Computed values

With DFT-PBEsol, we obtain for Pb4O2SBr2 [C2/m, No. 12] a bulk modulus of 31 GPa.